DFT results

With ωB97M-V//ωB97X-D3(BJ), we obtain for the WO$_2$⁺ + NH$_2$⁻ channel in the electron-impact ion-pair dissociation of gas-phase WO$_2$(NH$_2$) (remark: not checked against measurements) a thermochemical threshold energy at 0 K of 12.83 eV. With rev-vdW-DF2//r2SCAN+rVV10, we obtain for HfCl4 adsorbed on a full inhibitor layer of butanethiol (bound by BuSH + OH* → C4H9S* + H2O; 5.7 per nm²), less one molecule per cell, on wurtzite CoO(0001) with 5.7 bridging OH per nm² (a model of cobalt's native oxide) (1.40 nm² cell) (remark: not checked against measurements; includes a rearrangement of the surface; this method nearly closes the oxide's gap) a molecular adsorption energy (negative if bound) of -0.59 eV. Calculations on the isolated neutral Cd–Sn diatomic system (different orbitals for different spins, lowest state found) with scalar-relativistic r2SCAN yield an expectation value of S² (0.35 Å apart) of 2.02, an expectation value of S² (0.4 Å apart) of 2.02, an expectation value of S² (0.45 Å apart) of 2.02, an expectation value of S² (0.5 Å apart) of 1.00, an expectation value of S² (0.6 Å apart) of 0.00 and an expectation value of S² (0.7 Å apart) of 0.00. With HSE06, we obtain for interstitial O near the a-HfO$_2$/a-SiO$_2$ interface (a-SiO$_2$, distance to interface 2 = 0.7 Å, q = 0: bonds to 1 Hf + 1 Si, q = -2: bonds to 2 Hf + 1 Si) (remark: one site in one model; a metastable level; the defect moves or rebonds away from this site; its depth differs with its charge; this method missed its lab check; includes rebonding) a mass-weighted displacement ΔQ between the charge states (0/-1) of 21.8 amu^½ Å. With rev-vdW-DF2//r2SCAN+rVV10, we obtain for the reaction Zn(OCH3)* + F* + Si(CH3)3(OCH3)(g) → Zn(OCH3)2* + SiF(CH3)3(g) at a top Zn atom (originally bonded to 5 F) on ZnF2(110) (1.65 nm² cell) (remark: not checked against measurements) a reaction energy of the ligand's uptake of -0.42 eV. Calculations on aluminum-doped tetragonal ZrO$_2$ (space group P42/nmc) with Al on 6.25% of its cation sites and compensating vacancies on 1.56% of its O sites (in-plane lattice fixed to the polar phase's (111) plane at -1% biaxial strain, most stable orientation of this phase, one Zr$_{30}$Al$_2$O$_{63}$ special quasirandom structure) with r2SCAN (remark: not checked against measurements) yield a shortest edge of the pseudocubic cell of 5.071 Å, a middle edge of the pseudocubic cell of 5.079 Å and a longest edge of the pseudocubic cell of 5.238 Å. Calculations on an interstitial W atom (W$_{i}$) in monoclinic hafnium(IV) oxide in No. 14 (charge -3, spin 1/2, about C1 symmetry, nucleus: O with 3 Hf at 2.05 to 2.09 Å, 3.0 Å from the atom with the most spin) with HSE06 (remark: this charge is never the stable one) yield a net p spin on the atom (in its PAW sphere) of 0.038 electrons. Calculations on a surface Si atom (bonded to H, Si and 2 Ge; 0.1 Å below the surface's top heavy atom; one of 2 alike) of Si$_{0.5}$Ge$_{0.5}$(100)(2×1) surface with one hydrogen atom bonded to each end of every dimer with r2SCAN ΔSCF on r2SCAN+rVV10 geometries (remark: one random arrangement of the alloy) yield a core-level Si 2p3/2 binding energy (from the vacuum level, calibrated to one measured line) of 104.14 eV, a core-level Si 2p3/2 binding-energy shift (relative to the substrate's own line) of 0.19 eV, an initial-state part of the Si 2p3/2 shift (relative to the substrate's own line) of -0.07 eV and a final-state (screening) part of the Si 2p3/2 shift (relative to the substrate's own line) of 0.26 eV. Calculations on a C atom (in C5H5; bonded to H and 2 C, and to Ru of the surface; one of 4 alike) of the adsorbed product of the step RuCp2 → Ru(C5H5)* + C5H5* on bare Ru(0001) surface (adsorbed at an areal density of 0.99/nm²) with r2SCAN on r2SCAN+rVV10 geometries (remark: the product may have lower forms) yield a Bader charge of C (ground state) of -0.11 e, a Bader charge of C (with the core hole, counting its charge) of -1.19 e, an adsorbate's gain of Bader electrons with the core hole (which overstates the charge transfer) of 0.85 and a range of the initial-state C 1s shifts over the like atoms (highest less lowest) of 0.25 eV. Calculations on an unsupported (10-10) film with a thickness of 0.51 nm, made of tungsten monocarbide in No. 187 ([1-210] transport at 300 K, 4 atomic planes, top and bottom surfaces differ, upper one terminated by C) with PBEsol on rescaled r2SCAN geometries (remark: not checked against measurements; functionals differ widely on its moments) yield a ballistic conductance per width of 10.0 G₀/nm, a ballistic conductance per cross-sectional area of 1.55 ×10¹⁵ S/m², a ratio to the bulk's ballistic conductance per area of 5.11, a ratio to the bulk's conductivity (at the same constant relaxation time) of 4.55 and a share of the ballistic conductance in the better-conducting spin channel of 51 %. Calculations on the gas-phase reaction ZrCpCl3 → ZrCl3 + Cp with a collision-limit estimate on r2SCAN-D4//PBE0-D3(BJ) with Lindemann falloff (remark: not checked against measurements) yield a log10 of an upper bound on the rate constant in s⁻¹ (300 °C, in 100 Pa of N2) of -16.7. With ωB97M-V/C-PCM//B3LYP-D4, we obtain for silicon–hydrogen bond cleavage by the OH⁻ ion in water for silicon modeled as a Si(SiH$_3$)F$_2$-H cluster (3 additional explicit water molecules, 1 M etchant, associative pathway, not the lowest path found) (remark: this method missed its lab check; rough, as a constrained structure stands in for a saddle) a Gibbs energy barrier at 25 °C (largest rise from the reactants or any minimum reached first) of 74.2 kJ/mol. Calculations on Zr-doped 2H-MoS$_2$ monolayer (free-standing) with Zr replacing Mo and a neighbouring adsorbed H atom with rev-vdW-DF2 (remark: the same atoms are lower as another defect; a lower bound, as the guest's own compounds aren't counted; not checked against measurements) yield a formation energy when neutral (Mo-rich, with Zr from hcp Zr and H from H2 gas) of 0.00 eV and a formation energy when neutral (S-rich, with Zr from hcp Zr and H from H2 gas) of -2.67 eV. With ωB97M-V//PBE0-D3(BJ), we obtain for the gas-phase reaction SiH3(NsBu2) + HF → SiH3F + HNsBu2 (remark: not checked against measurements) a reaction enthalpy at 298 K of -84.1 kJ/mol, a Gibbs energy of reaction at 298 K and 1 bar of -91 kJ/mol, a Gibbs energy of reaction at 500 K and 1 bar of -96 kJ/mol and a Gibbs energy of reaction at 700 K and 1 bar of -100 kJ/mol. With r2SCAN on HSE06 geometries, we obtain for a substitutional Ag atom (Ag$_{Si}$) in elemental silicon-I (charge -2, spin 1/2, about C1 symmetry, nucleus: Si with 3 Si at 2.31 to 2.36 Å and 1 Ag at 2.40 Å, 3.79 Å from the atom with the most spin) a net spin on the atom (in its Voronoi cell) of 0.138 electrons. With ωB97M-V//ωB97X-D3(BJ), we obtain for the unimolecular gas-phase decomposition of the rearranged Al(SiCl$_3$)Cl$_2$ monocation to Al(SiCl$_3$)Cl + Cl⁺ (remark: not checked against measurements) a dissociation energy at 0 K of 8.80 eV. Calculations on Al hopping between interstitial positions in zirconium boride in No. 191 with optB86b-vdW on r2SCAN geometries (remark: not checked against measurements; may not be converged with the cell's size; a lower path may be missing) yield a solution energy at the highest saddle (against bulk Al) of 12.02 eV. With r2SCAN + T-matrix and Boltzmann transport, we obtain for substitutional Ni on the C site (Ni$_{C}$) in 4H-carborundum (4H crystal, defect of charge +2, Ni shifted off the k-type C site as in a vacancy-interstitial complex, carrier-phonon scattering omitted, orientation-averaged) (remark: this method missed its lab check on dopants that give free carriers; the defect's scattering is probably a little low) a threshold defect concentration (lowering the lattice thermal conductivity at 300 K by 10%) of 1.8e+18 cm⁻³ and a threshold defect concentration (lowering the lattice thermal conductivity at 300 K by 50%) of 3e+19 cm⁻³. Calculations on an O atom (bonded to 3 In and 1 Ga; 3.64 Å from the defect) at interstitial H (charge +1; as a hydroxyl; nearest metals Zn at 2.5 Å, In at 2.7 Å, Zn at 2.8 Å, Ga at 3.0 Å and Zn at 3.0 Å) in In-Ga-Zn oxide (amorphous, 1:3:2 metal atomic ratio) with HSE06 on r2SCAN geometries (remark: such values missed their lab check; a learned potential made the glass; the sign means little, as η is near 1) yield a quadrupole coupling C_Q of ¹⁷O of -2.70 MHz. With transition-state theory on optB88-vdW//r2SCAN+rVV10, we obtain for the reaction C3H9Si* + NH3 → C3H11NSi + H* at a full inhibitor layer of (dimethylamino)trimethylsilane (bound by SiMe3(NMe2) + H* → SiC3H9* + C2H7N; 0.7 per nm²) on methyl-functionalized amorphous SiO$_2$ (model of SiOCH) with 2.8 Si-CH$_3$/nm² and 1.4 OH/nm² (supercell area 1.45 nm², p$_{gas}$ = 10 Pa) (remark: r2SCAN+rVV10 missed its lab check on layers' densities and losses; one patch of a glass that a learned potential made; the slab may have a lower form) a log10 of the net rate per site in s⁻¹, ignoring competing reactions (150 °C) of -12.2, a log10 of the net rate per site in s⁻¹, ignoring competing reactions (250 °C) of -9.8, a log10 of the net rate per site in s⁻¹, ignoring competing reactions (350 °C) of -8.2 and a log10 of the net rate per site in s⁻¹, ignoring competing reactions (450 °C) of -7.0. With transition-state theory on ωB97M-V//r2SCAN+rVV10, we obtain for the reaction [C2H3O2]* + HfCp2Cl2 → Cl* + [C2H3O2]Hf(C5H5)2Cl (HfCp2Cl2 = dichlorobis(cyclopentadienyl)hafnium) at a full inhibitor layer of acetic acid (bound by AcOH + NH2* → C2H3O2* + NH3; 4.3 per nm²) on amorphous Si3N4 with 4.3 NH2 and 4.3 NH per nm² (1.16 nm² cell, gas at 10 Pa) (remark: not checked against measurements; from a constrained structure, not a true saddle; its edge-sharing tetrahedra may be unusually reactive; one patch of a glass that a learned potential made; the slab has a lower form; with estimated vibrations) a Arrhenius activation energy of the reaction from the adsorbed state (250 °C) of 2.43 eV, a log10 of the rate constant of the reaction from the adsorbed state in s⁻¹ (250 °C) of -12.1 and a log10 of the reaction probability per collision (250 °C) of -20.4. With RPBE//rev-vdW-DF2, we obtain for the reaction B2* → 2 B* on Si-terminated MnP-type RhSi(011) (axes b < a < c) (remark: not checked against measurements) a reaction energy (each species adsorbed separately) of 0.81 eV. Calculations on a substitutional Hf atom (Hf$_{Ta}$) in elemental tantalum in No. 229 with r2SCAN + defect scattering theory yield a residual resistivity in the dilute limit of 0.864 μΩ cm per at.%. Calculations on a Ga atom (bonded to 4 O; 2.49 Å from the defect) at interstitial H (charge +1; as a hydroxyl; nearest metals Zn at 2.3 Å, Ga at 2.5 Å, In at 2.7 Å, Zn at 2.8 Å and Ga at 3.0 Å) in In-Ga-Zn oxide (amorphous, 1:2:1 metal atomic ratio) with r2SCAN (remark: such values missed their lab check; a learned potential made the glass; includes a lasting rearrangement of the glass) yield a quadrupole coupling C_Q of ⁷¹Ga of 19.7 MHz and a field-gradient asymmetry η of 0.63. With B3LYP-D4/C-PCM, we obtain for the third intermediate in the aqueous cleavage of the Hf-O bond of Hf(OH)3-OHf(OH)3 (a cluster model of HfO2) by HF2⁻ (2 further explicit waters, etchant at 1 mol/L, a path on which the metal first binds the new group; at this point: with the bond whole and a new group other than water on the metal) a Hf-O distance (bond to the leaving group) of 2.224 Å. Calculations on a rutile cell of 8 TiO$_2$ formula units with substitution of 1 Al for Ti and 1 F for O (most stable configuration found, (001)-oriented film, -2% in-plane biaxial strain, Cm symmetry, axes of the ideal rutile cell, a ≤ b, monodomain, fixed strain, 0 K) with r2SCAN+rVV10 with PBEsol's Born charges and ε∞ (remark: this method missed its lab check; undoped rutile TiO2 comes out much too soft) yield a lowest principal static permittivity of 62.8, a middle principal static permittivity of 88.1 and a highest principal static permittivity of 108. With r2SCAN+rVV10, we obtain for a free-standing (101) film of 16 cation layers cut from polar orthorhombic (Pca21) Hf0.5Zr0.5O2 (polar axis c, Hf and Zr in alternate planes, bare) (remark: not checked against measurements; it may have no barrier to the lower form; only metastable) a mean bond length in cation layer 1 (counted from the polarization's positive face) of 2.064 Å, a mean bond length in cation layer 2 (counted from the polarization's positive face) of 2.128 Å, a mean bond length in cation layer 3 (counted from the polarization's positive face) of 2.135 Å, a mean bond length in cation layer 4 (counted from the polarization's positive face) of 2.127 Å, a mean bond length in cation layer 5 (counted from the polarization's positive face) of 2.130 Å and a mean bond length in cation layer 6 (counted from the polarization's positive face) of 2.128 Å. Calculations on the O-Si pair (O$_{i}$–Si$_{Zr}$) in baddeleyite (zirconium(IV) oxide) (lowest-energy configuration for each charge state) with r2SCAN (remark: the supercell may bias an open shell's anisotropy; not checked against measurements) yield a slope of the formation energy with tensile biaxial strain in the (001) plane (charge +1, Fermi level at the valence band top) of 134 meV/% and a slope of the formation energy with tensile strain under uniaxial stress along [100] (charge +1, Fermi level at the valence band top) of 59 meV/%. With HSE06, we obtain for an interstitial Na atom (Na$_{i}$) in lead zirconate titanate 50/50 in No. 160 (chemical potentials referenced to the elemental phases) (remark: a lower state may be missing; not checked against measurements) a formation energy with Fermi level in mid gap of 0.56 eV, a most stable charge with Fermi level in mid gap of 1 e, a formation energy with Fermi level at valence band top (charge +1) of -1.41 eV and a formation energy with Fermi level at valence band top (charge 0) of 1.69 eV. Calculations on the etch step *IrBr2 + *Br → IrBr3(g) (the Ir is an adatom, and takes Br from the terrace) on Ir(111) with 1.0 Br per nm² on its terrace (1.02 nm² cell) with r2SCAN+rVV10 yield a Ir-Br distance at the transition state (a bond that the reaction forms) of 3.42 Å, a Ir-Br distance at the transition state (a bond that the reaction breaks, shortest of 3) of 2.46 Å, a Ir-Br distance at the transition state (a bond that the reaction breaks, longest of 3) of 3.86 Å and a lower bound on the transition state's imaginary frequency of 23 cm-1. With HSE06 on r2SCAN geometries, we obtain for an O atom (bonded to 1 Ga and 3 Zn; 3.95 Å from the defect) at an O vacancy holding one H (charge -1; as H on metal; the missing O was bonded to 2 Ga and 2 Zn; nearest metals Ga at 1.3 Å, Zn at 1.8 Å, Zn at 2.0 Å, Zn at 3.1 Å and Ga at 3.6 Å) in In-Ga-Zn oxide (amorphous, 1:3:6 metal atomic ratio) (remark: such values missed their lab check; a learned potential made the glass; metals trap two of the electrons, and in HSE06 such forms are almost never as stable as charge +1; includes a lasting rearrangement of the glass) a quadrupole coupling C_Q of ¹⁷O of -2.83 MHz. Calculations on an O atom (in ClMoO2; bonded to Mo, and to Ti of the surface) of reacted MoO2Cl2 (split into ClMoO2 (on Si and Ti) and Cl (on Ti)) on clean (001) face of TiSi$_2$ in the C54 structure (adsorbed at an areal density of 0.64/nm²) with PBEsol ΔSCF on r2SCAN+rVV10 geometries (remark: its lab check passed, but had no case like this; the thin slab distorts; the surface is metastable, as it has a lower form; other products may be lower) yield a core-level O 1s binding energy (from the Fermi level, calibrated to one measured line) of 530.25 eV.